Calculated properties

C30H30CoF6N6O2 (P-1) was studied in r²SCAN+rVV10, where its distance to the next valence band of its spin equals 0.11 eV and its distance to the valence top of the other spin equals 0.33 eV.

monoclinic K2NaUTe4 (P2/m) was studied in r²SCAN+rVV10, where its distance to the next valence band of its spin equals 0.06 eV.

triclinic FeV(PO4)2F2 (P-1) was studied in r²SCAN+U, where its distance to the next valence band of its spin equals 0.11 eV.

Within r²SCAN+rVV10, LiAg2IrF8 (P2/m) is found to have a distance to the next valence band of its spin of 0.00 eV.

Within r²SCAN+rVV10, monoclinic ordered CuI0.5Br1.5 (Pm) is found to have a distance to the next valence band of its spin of 0.28 eV.

Within r²SCAN+U, Mn3Fe2V(PO4)6 (P1) is found to have a distance to the next valence band of its spin of 0.04 eV and a distance to the valence top of the other spin of 0.28 eV.

orthorhombic AcMnO2S (Cmcm) was studied in r²SCAN, where its distance to the next valence band of its spin equals 0.00 eV.

Within r²SCAN, Tl2RuF6 (C2/m) is found to have a distance to the next valence band of its spin of 0.66 eV.

monoclinic iron(III) niobate (C2/m) was studied in r²SCAN+U, where its distance to the next valence band of its spin equals 0.10 eV.

tetragonal Cs2RuCl4F2 (I4/mmm) was studied in r²SCAN+rVV10, where its distance to the next valence band of its spin equals 0.55 eV.

trigonal TlAgTcBr6 (P312) was studied in r²SCAN+rVV10, where its distance to the next valence band of its spin equals 0.05 eV.

Within r²SCAN, monoclinic RbEuW2O8 (C2/c) is found to have a distance to the next valence band of its spin of 0.00 eV.

Within r²SCAN, KNa3RuO5 (C2/m) is found to have a distance to the next valence band of its spin of 0.00 eV.

Within r²SCAN+rVV10, Rb2PuCl5 (Pnma) is found to have a distance to the next valence band of its spin of 0.00 eV and a distance to the valence top of the other spin of 2.11 eV.

monoclinic BiMnSe2Cl (C2/m) was studied in r²SCAN+rVV10, where its distance to the next valence band of its spin equals 0.16 eV.

Within r²SCAN+rVV10, monoclinic Tl3AgPu2Se6 (C2/m) is found to have a distance to the next valence band of its spin of 0.00 eV.

Ra2FeSbO6 (Fm-3m) was studied in r²SCAN+U, where its distance to the next valence band of its spin equals 0.01 eV.

Within r²SCAN, trigonal Ba3NpZr2O9 (P-3m1) is found to have a distance to the next valence band of its spin of 0.00 eV.

orthorhombic AgFe(SeO3)2 (Pna2_1) was studied in r²SCAN+U, where its distance to the next valence band of its spin equals 0.00 eV.

monoclinic Mg2MnTaO6 (P2_1/m) was studied in r²SCAN+U, where its distance to the next valence band of its spin equals 0.22 eV.

Within r²SCAN, Sr3Ir2O7 (P2/c) is found to have a distance to the next valence band of its spin of 0.00 eV.

Within r²SCAN+rVV10, hexagonal CsGdTe2 (P6_3/mmc) is found to have a distance to the next valence band of its spin of 0.00 eV.

Within r²SCAN, Rb2SrRu2O7 (I4/mmm) is found to have a distance to the next valence band of its spin of 0.00 eV.

rhombohedral Gd6NpO12 (R-3) was studied in r²SCAN, where its distance to the next valence band of its spin equals 0.21 eV and its distance to the valence top of the other spin equals 0.23 eV.